With PBE+D3(BJ), we obtain for TiAsCl (P3m1) a bulk modulus K of 36 GPa. Calculations on hexagonal RbC8 (P6/mmm) with MACE-MPA-0 (machine-learned potential) yield a bulk modulus K of 94 GPa. With PBEsol, we obtain for cubic Sc4AsP3 (Pm-3m) a bulk modulus K of 102 GPa. With PET-OMat-S (machine-learned potential), we obtain for tetragonal TaNb2B2 (P4/mbm) a bulk modulus K of 252 GPa. Calculations on SnCSi4 (Cm) with PET-OMat-S (machine-learned potential) yield a bulk modulus K of 73 GPa. Calculations on GaH3 (Fd-3m) with PBE+D3 yield a bulk modulus K of 33 GPa. With MACE-MPA-0 (machine-learned potential), we obtain for ZrTiSi2 (P21/m) a bulk modulus K of 150 GPa. Calculations on Si4GeC3 (P-43m) with PET-OMat-S (machine-learned potential) yield a bulk modulus K of 155 GPa. With PET-MAD-S 1.6 (machine-learned potential), we obtain for monoclinic PdPb2Sn2 (P2/c) a bulk modulus K of 48 GPa. With PET-OMat-S (machine-learned potential), we obtain for rhombohedral Hf2Zr2CN3 (R3m) a bulk modulus K of 236 GPa. Calculations on tetragonal Ga4AlPAs4 (I-4m2) with PBEsol yield a bulk modulus K of 73 GPa. With SevenNet-l3i5 (machine-learned potential), we obtain for Be2Si2As3P (Pm) a bulk modulus K of 79 GPa. Calculations on trigonal GaAl5P3As3 (P3m1) with PBEsol yield a bulk modulus K of 79 GPa. With PET-MAD-S 1.6 (machine-learned potential), we obtain for monoclinic Cd3SSeTe (Cm) a bulk modulus K of 47 GPa. With PBEsol, we obtain for tetragonal Ru2PtNi2Al5 (P4/mmm) a bulk modulus K of 194 GPa. With CHGNet 0.3.0 (machine-learned potential), we obtain for triclinic Hf3WO8 (P1) a bulk modulus K of 175 GPa.